{"formula": "a Si dangling bond (backed by three Si) near the interface of SiO2 on Si(001)", "case": "0.7 Å into the Si from interface 2, total charge +1, reaction: Si-H → bare Si + H in a nearby bond", "xc": "HSE06 + transition-state theory with a kT/h prefactor", "remark": "one path at one site in one model; the products have a lower arrangement; this method missed its lab check", "log10 of the zero-point-corrected reverse rate per second (at 125 °C)": 9.5, "log10 of the zero-point-corrected reverse rate per second (at 400 °C)": 11.1}
{"formula": "regular O atom near the interface of SiO2 on Si0.75Ge0.25(001) strained to Si", "case": "0.5 Å into the amorphous SiO2 from interface 2, total charge +1, reaction: H in a bond of the channel → H on the interface's O", "xc": "HSE06 + transition-state theory with a kT/h prefactor", "remark": "one path at one site in one model; an end point may not be fully relaxed; more than one step, with one saddle converged; not checked against measurements", "log10 of the zero-point-corrected reverse rate per second (at 125 °C)": 0.4, "log10 of the zero-point-corrected reverse rate per second (at 400 °C)": 5.7}
{"formula": "As DB (backed by 2 Ga) near the Al2O3/GaAs(001) interface (As-terminated GaAs)", "case": "0.7 Å into the GaAs from interface 1, the upper As-terminated (001) face of GaAs against Al2O3, total charge +1, reaction: As-H + H in a bond of the channel → bare As + H2", "xc": "HISS + transition-state theory with a kT/h prefactor", "remark": "one path at one site in one model; the bonds that change differ from those named; more than one step, with one saddle converged; only one step of a longer route, starting from an intermediate; not checked against measurements", "log10 of the zero-point-corrected reverse rate per second (at 125 °C)": -6.9, "log10 of the zero-point-corrected reverse rate per second (at 400 °C)": 1.4}
{"formula": "an O vacancy near the interface of amorphous SiO2 on monolayer MoS2", "case": "3.2 Å into the amorphous SiO2 from interface 1, total charge 0, reaction: Si-Si + H2O → Si-OH + H-Si", "xc": "RPBE + transition-state theory with a kT/h prefactor", "remark": "one path at one site in one model; an end point may not be fully relaxed; may include a change elsewhere in the stack; not checked against measurements", "log10 of the zero-point-corrected reverse rate per second (at 125 °C)": -16.8, "log10 of the zero-point-corrected reverse rate per second (at 400 °C)": -4.4}
{"formula": "O vacancy near the amorphous HfO2/amorphous SiO2 interface", "case": "1.4 Å into the amorphous SiO2 from interface 2, total charge +1, reaction: H in the O vacancy → the vacancy + H on a nearby anion", "xc": "HSE06 + transition-state theory with a kT/h prefactor", "remark": "one path at one site in one model; an end point may not be fully relaxed; may include a change elsewhere in the stack; more than one step, with one saddle converged; not checked against measurements", "log10 of the zero-point-corrected reverse rate per second (at 125 °C)": -13.1, "log10 of the zero-point-corrected reverse rate per second (at 400 °C)": -2.3}
{"formula": "a Si dangling bond (backed by two Si and one O) near the interface of HfO2 on Si(001)", "case": "0.6 Å into the Si from interface 2, the lower (001) face of Si against HfO2, total charge 0, reaction: Si• + H2O → Si-OH + H", "xc": "r2SCAN + transition-state theory with a kT/h prefactor", "remark": "one path at one site in one model; the released atom ends up bonded, not free; more than one step, with one saddle converged; not checked against measurements", "log10 of the zero-point-corrected reverse rate per second (at 125 °C)": -3.0, "log10 of the zero-point-corrected reverse rate per second (at 400 °C)": 3.7}
{"formula": "SiO2 on Si0.5Ge0.5(001) with the in-plane lattice parameter of the Si0.5Ge0.5 fixed to that of Si", "case": "Si dangling bond (backed by two Si and one Ge, a centre of the Pb family) near the interface, 0.9 Å into the Si0.5Ge0.5 from interface 1, total charge -1, reaction: Si-H + H in a bond of the channel → bare Si + H2", "xc": "HSE06 + transition-state theory with a kT/h prefactor", "remark": "one path at one site in one model; the bonds that change differ from those named; the products have a lower arrangement; this method missed its lab check", "log10 of the zero-point-corrected reverse rate per second (at 125 °C)": 4.1, "log10 of the zero-point-corrected reverse rate per second (at 400 °C)": 7.9}